Computed values

- a-InGaZnO₄ (low density, 5.53 g/cc), O atom (bonded to 1 In and 2 Zn; to 2 In and 2 Zn without the defect; 3.35 Å from the defect) at interstitial H (charge +1; as a hydroxyl; nearest metals In at 2.6 Å, Ga at 2.6 Å, In at 3.0 Å, Ga at 3.0 Å and Zn at 3.5 Å): r2SCAN (remark: not checked against measurements; a learned potential made the glass; includes a lasting rearrangement of the glass; without the cell's charged background, about 0.2 eV higher per unit of positive charge; with the core hole its sign may differ) O 1s binding energy shift in the initial-state approximation, relative to the O mean in the pristine film -0.22 eV, initial-state O 1s core-level binding energy shift relative to the same atom in the defect-free structure -0.03 eV